DFT results

formula	space group	system	functional	result	experiment
hexagonal CaSHBr	P6_3mc, no. 186	spin polarization neglected	r²SCAN+rVV10	D_calc 2.61 g/cm3; atomisation energy per atom 3.79 eV/atom	-
Y3SiN2	P63/mmc	-	r²SCAN+rVV10	D_calc 5.14 g/cm3; energy relative to competing phases 159 meV per atom; atomisation energy per atom 6.08 eV/atom; density of states at the Fermi level 0.17 per eV per atom	-
Th2Au2Cd	P4/mbm	-	r2SCAN	D_calc 12.62 g/cm3; energy relative to competing phases -21 meV per atom; atomisation energy per atom 4.58 eV/atom; density of states at the Fermi level 0.66 per eV per atom	-
Mg7Zn16GeS24	Pm	no spin	r²SCANh	D_calc 3.43 g/cm3	-
half-Heusler BiNiY	F-43m, no. 216	-	r²SCAN+rVV10	D_calc 8.95 g/cm3; energy relative to competing phases -6 meV per atom; atomisation energy per atom 4.70 eV/atom	-
monoclinic Zr5Se8	C2/m, no. 12	-	r2SCAN	D_calc 5.70 g/cm3; energy relative to competing phases 9 meV per atom; atomisation energy per atom 5.32 eV/atom; density of states at the Fermi level 0.38 per eV per atom	-
tetragonal CdCu2SiS4	I-42m, no. 121	-	r2SCAN	D_calc 4.31 g/cm3; energy relative to competing phases -16 meV per atom; atomisation energy per atom 3.80 eV/atom	CdCu2SiS4 (orthorhombic, Pmn21): density = 4.27 g/cm³ (X-ray density)
trigonal SnTe2	P-3m1, no. 164	-	r²SCAN+rVV10	D_calc 6.41 g/cm3; energy relative to competing phases 51 meV per atom; atomisation energy per atom 2.97 eV/atom; density of states at the Fermi level 0.32 per eV per atom	-
orthorhombic CuNi2Ti	Pmmn, no. 59	-	r²SCAN+rVV10	D_calc 8.13 g/cm3; energy relative to competing phases 22 meV per atom; atomisation energy per atom 5.05 eV/atom; density of states at the Fermi level 0.51 per eV per atom	-
orthorhombic CaSbS2Br	Pnma, no. 62	-	r²SCAN+rVV10	D_calc 3.84 g/cm3; energy relative to competing phases 8 meV per atom; atomisation energy per atom 3.87 eV/atom	-
tetragonal LaBaO	P4/nmm, no. 129	spin polarization neglected	r2SCAN	D_calc 4.00 g/cm3; atomisation energy per atom 4.92 eV/atom; density of states at the Fermi level 1.234 per eV per atom	-
trigonal SnAg2Ca3	P-3m1, no. 164	-	r2SCAN	D_calc 4.84 g/cm3; energy relative to competing phases 38 meV per atom; atomisation energy per atom 3.03 eV/atom; density of states at the Fermi level 0.30 per eV per atom	-
tetragonal NiTi2Si2	P4/mbm, no. 127	-	r2SCAN	D_calc 5.09 g/cm3; energy relative to competing phases 75 meV per atom; atomisation energy per atom 5.43 eV/atom; density of states at the Fermi level 0.51 per eV per atom	-
Cs2W(O2)4	P21/c	-	r²SCAN+rVV10	D_calc 5.03 g/cm3; energy relative to competing phases 253 meV per atom; atomisation energy per atom 4.28 eV/atom	-
realgar (As4S4)	P21/c	-	r²SCAN+rVV10	D_calc 3.55 g/cm3; energy relative to competing phases -11 meV per atom; atomisation energy per atom 3.23 eV/atom	density = 3.5 g/cm³ (pararealgar, from X-ray cell)
monoclinic Zr16BiLu15O56	C2, no. 5	-	r2SCAN	D_calc 6.18 g/cm3; energy relative to competing phases 135 meV per atom; atomisation energy per atom 7.21 eV/atom	-
tetragonal Fe4Zr4Ge7	I4/mmm, no. 139	-	r2SCAN	D_calc 7.73 g/cm3; energy relative to competing phases 0 meV per atom; atomisation energy per atom 5.08 eV/atom; density of states at the Fermi level 0.45 per eV per atom	-
orthorhombic Cu2GeSeS2	Cmc2_1, no. 36	-	r2SCAN	D_calc 4.91 g/cm3; energy relative to competing phases 16 meV per atom; atomisation energy per atom 3.72 eV/atom	-
hexagonal Ga2Au2Sb	P6_3/mmc, no. 194	-	r2SCAN	D_calc 10.38 g/cm3; energy relative to competing phases 56 meV per atom; atomisation energy per atom 3.15 eV/atom; density of states at the Fermi level 0.34 per eV per atom	-
α-As	-	-	optB86b-vdW	D_calc 5.68 g/cm3; energy relative to competing phases 0 meV per atom; density of states at the Fermi level 0.08 per eV per atom	density = 5.78 g/cm³ (gray, 298 K)
La15Cu16SnO48	P1	-	r²SCAN+U	D_calc 7.15 g/cm3; energy relative to competing phases 47 meV per atom	-
orthorhombic Pt5RbGe2	Immm, no. 71	-	r2SCAN	D_calc 13.72 g/cm3; atomisation energy per atom 4.97 eV/atom; density of states at the Fermi level 0.35 per eV per atom	-
trigonal MnCd2Te3	P3m1, no. 156	-	r²SCAN+rVV10	D_calc 5.50 g/cm3; energy relative to competing phases 15 meV per atom; atomisation energy per atom 2.79 eV/atom	-
Mg15HgB144N16	R3m	-	r2SCAN	D_calc 2.80 g/cm3; energy relative to competing phases 10 meV per atom; atomisation energy per atom 6.06 eV/atom	-